{"formula": "clean (110)-oriented RuAl surface", "case": "Cl atom (bonded to W, and to Ru of the surface; one of 4 alike) of intact adsorbed WCl5, adsorbate coverage of 1.00 per nm²", "xc": "r2SCAN ΔSCF on r2SCAN+rVV10 geometries", "remark": "not checked against measurements; at best metastable, as a reacted form is lower", "ΔBE_initial(Cl 2p3/2) vs. Cl bonded to H in HCl(g), with Φ of the adsorbate-free surface added [eV]": 0.15}
{"formula": "p(2×2) asymmetric-dimer reconstruction of clean Si(100)", "case": "Cl atom (bonded to P; one of 3 alike) of intact adsorbed PCl3, adsorbate coverage of 0.85 per nm²", "xc": "r2SCAN ΔSCF on r2SCAN+rVV10 geometries", "remark": "not checked against measurements; at best metastable, as a reacted form is lower", "Cl 2p3/2 XPS shift due to initial-state effects, relative to P-bound Cl in PCl3 vapor [eV]": 1.16}